Compound, Symmetry, System, Functional, Remark, Result
Cu2Al3, P-3m1, "N at a vacancy of Cu near Cu on Al's site, replacing one 1a Al atom", PBEsol + defect scattering theory, not checked against measurements; may depend on the cell's size, orientationally averaged specific residual resistivity (dilute limit) 33.8 μΩ cm per at.%
"aqueous cleavage of the Ga-O bond of Ga(OH)2(H2O)-OSn(OH)3 (a cluster model of an oxide of In, Ga, Zn or Sn, such as IGZO or ITO) by acid hydrolysis with H3O⁺", -, "explicit solvation by 3 extra waters, 1 molar etchant, hydrolytic mechanism", PBE0-D3(BJ)/SMD//B3LYP-D4, "this method missed its lab check; the change with temperature is unreliable; a structure keeps a stray imaginary mode; the metal has fewer neighbors than in many solids, so may react far more easily than its film; the metal may hold too few waters; ωB97M-V's barriers on metals are below measured ones; forms with a further bridge, which can be much lower, were left out", "log₁₀(k_TST/s⁻¹) per bond (80 °C, [etchant] = 1 M) 5.5; log₁₀(k_TST/s⁻¹) per bond (160 °C, [etchant] = 1 M) 6.9"
rutile tin(IV) oxide, -, "substitutional rhodium impurity at the tin site, charge +1, spin 1, about D2h symmetry, nucleus: Rh with 6 O at 1.94 to 1.96 Å, part of the defect and with the most spin", r2SCAN on HSE06 geometries, "transition-metal guests' couplings missed their lab check; the orbital term is left out, and may be large", A_iso(¹⁰³Rh) 35.1 MHz; anisotropic ¹⁰³Rh hyperfine constant b (A∥ = a + 2b) -9.48 MHz
a Ge dangling bond (backed by two Si and one Ge) near the interface of SiO2 on relaxed Si0.75Ge0.25(001), -, "1.4 Å into the Si0.75Ge0.25 from interface 1, total charge 0, reaction: Ge• + HF → Ge-F + H", r2SCAN+rVV10, one path at one site in one model; not checked against measurements, "ΔE(∞), reactants and products each at infinite separation 1.25 eV"